DFT results

the AgBa (010) surface (No. 62) (7.3 Å film) was studied in DFT-r2SCAN, where its computed VBM–CBM gap equals 0.00 eV.
Within DFT-HSE06, GdMn2Si2 (I4/mmm) is found to have a DOS within ~0.2 eV of EF of 0.315 states/eV per atom, a spin polarization near the Fermi level of -8.02 % and a largest local magnetic moment (spin contribution) of 7.115 Bohr magnetons.
the BiIrP (001) surface (No. 14) (11.7 Å film) was studied in DFT-HSE06, where its computed VBM–CBM gap equals 0.00 eV.
Within LDA+U, FeLiO6Sn2 (No. 15) (remark: not the ground state; doubtful) is found to have a hole eff. mass (directional harmonic avg.) of 3.233 m_0.